rVV10 predicts that C6H4BClF3PO2 (C2/c) (remark: without LO-TO splitting) has an ω_max(Γ) of 3427 1/cm.
rev-vdW-DF2 predicts that KSbI4 (C2/m) has a V/N of 43 Å³ per atom.
rVV10 predicts that C11H17NS3 (P1) (remark: doubtful) has a reciprocal of the direction-averaged inverse hole effective mass of 4.642 m_0.
rev-vdW-DF2 predicts that InB3P4 (P3m1) has an E_f of -0.2 eV atom⁻¹.